## CaCN2 (space group R-3m)
derived from r2SCAN and from AFQMC on cohesion (with the RPA's size correction) results
volume-normalised AFQMC cohesive energy: 0.394 eV/Å³